Computed values

optB88-vdW gives carbon bisulfide in P4$_{2}$/mnm a Voigt–Reuss–Hill shear modulus of 1.83 GPa, a Young's modulus E in the Hill approximation of 5.04 GPa, an elastic constant C$_{11}$ of 7.29 GPa, an elastic constant C$_{12}$ of 6.76 GPa and an elastic constant C$_{13}$ of 5.95 GPa.

PET-OMAD-S (machine-learned potential) predicts that NbVO$_{5}$ in P4/nmm has a Voigt–Reuss–Hill shear modulus of 43.65 GPa, a Young's modulus E in the Hill approximation of 111.6 GPa, an elastic constant C$_{11}$ of 213.3 GPa, an elastic constant C$_{12}$ of 59.97 GPa, an elastic constant C$_{13}$ of 47.01 GPa and an elastic constant C$_{33}$ of 90.17 GPa.

SevenNet-l3i5 (machine-learned potential) predicts that PdCu5Sn2 in Pmm2 has a Voigt–Reuss–Hill shear modulus of 20.61 GPa, a Young's modulus E in the Hill approximation of 58.32 GPa, a ν$_{VRH}$ of 0.415, a longitudinal wave velocity of the polycrystalline aggregate of 3.907 km/s, a S-wave velocity of the polycrystalline material of 1.490 km/s and a Debye temperature from elastic wave velocities of 205.0 K.

DFT (r2SCAN) predicts that Al$_{6}$C$_{3}$N$_{2}$ in R$\bar{3}$m has a Voigt–Reuss–Hill shear modulus of 116.7 GPa, a Young's modulus E in the Hill approximation of 287.2 GPa, an elastic constant C$_{11}$ of 340.6 GPa, an elastic constant C$_{12}$ of 128.3 GPa, an elastic constant C$_{13}$ of 60.41 GPa and an elastic constant C$_{33}$ of 417.9 GPa.

DFT (r2SCAN) gives Ni$_{3}$Mn$_{3}$Ga$_{2}$ in Pmmm (remark: not the ground state; doubtful) a Voigt–Reuss–Hill shear modulus of 67.75 GPa, a Young's modulus E in the Hill approximation of 175.4 GPa, a ν$_{VRH}$ of 0.295, a longitudinal wave velocity of the polycrystalline aggregate of 5.438 km/s, a S-wave velocity of the polycrystalline material of 2.935 km/s and a Debye temperature from elastic wave velocities of 418.3 K.

MACE-MPA-0 (machine-learned potential) predicts that HfAuGa in P$\bar{6}$2m (on the lattice of HfRhGa) has a Voigt–Reuss–Hill shear modulus of 66.75 GPa, a Young's modulus E in the Hill approximation of 182.4 GPa, an elastic constant C$_{11}$ of 316.5 GPa, an elastic constant C$_{12}$ of 181.8 GPa, an elastic constant C$_{13}$ of 204.8 GPa and an elastic constant C$_{33}$ of 246.3 GPa.

PET-OMat-S (machine-learned potential) predicts that Ag$_{2}$Cu$_{3}$NiSn$_{2}$ in Pm has a Voigt–Reuss–Hill shear modulus of 27.49 GPa, a Young's modulus E in the Hill approximation of 75.42 GPa, a ν$_{VRH}$ of 0.372, a longitudinal wave velocity of the polycrystalline aggregate of 3.826 km/s, a S-wave velocity of the polycrystalline material of 1.728 km/s and a Debye temperature from elastic wave velocities of 231.0 K.

rigid-ion Morse (force field) predicts that dicalcium germanate in I4/mmm (at 16 GPa) has a Voigt–Reuss–Hill shear modulus of 95.03 GPa, a Young's modulus E in the Hill approximation of 252.1 GPa, an elastic constant C$_{11}$ of 385.6 GPa, an elastic constant C$_{12}$ of 159.1 GPa, an elastic constant C$_{13}$ of 174.3 GPa and an elastic constant C$_{33}$ of 394.9 GPa.

SevenNet-0 (machine-learned potential) predicts that KIrTe$_{2}$ in P$\bar{3}$m1 has a Voigt–Reuss–Hill shear modulus of 13.41 GPa, a Young's modulus E in the Hill approximation of 36.33 GPa, an elastic constant C$_{11}$ of 69.49 GPa, an elastic constant C$_{12}$ of 44.06 GPa, an elastic constant C$_{13}$ of 27.49 GPa and an elastic constant C$_{33}$ of 50.73 GPa.

SevenNet-0 (machine-learned potential) predicts that Ta$_{2}$Pd$_{3}$Pt$_{3}$ in Pmmm has a Voigt–Reuss–Hill shear modulus of 51.82 GPa, a Young's modulus E in the Hill approximation of 144.9 GPa, a ν$_{VRH}$ of 0.398, a longitudinal wave velocity of the polycrystalline aggregate of 4.285 km/s, a S-wave velocity of the polycrystalline material of 1.765 km/s and a Debye temperature from elastic wave velocities of 237.0 K.

MACE-MPA-0 (machine-learned potential) predicts that HgMn$_{3}$S$_{2}$Te$_{2}$ in R3m has a Voigt–Reuss–Hill shear modulus of 14.65 GPa, a Young's modulus E in the Hill approximation of 38.62 GPa, an elastic constant C$_{11}$ of 61.14 GPa, an elastic constant C$_{12}$ of 28.71 GPa, an elastic constant C$_{13}$ of 19.38 GPa and an elastic constant C$_{33}$ of 61.96 GPa.

DFT (PBEsol) predicts that CaZnBiSb in I4/mmm (on the lattice of SrZnBiSb) has a Voigt–Reuss–Hill shear modulus of 15.31 GPa, a Young's modulus E in the Hill approximation of 39.26 GPa, an elastic constant C$_{11}$ of 62.53 GPa, an elastic constant C$_{12}$ of 38.70 GPa, an elastic constant C$_{13}$ of 15.91 GPa and an elastic constant C$_{33}$ of 31.93 GPa.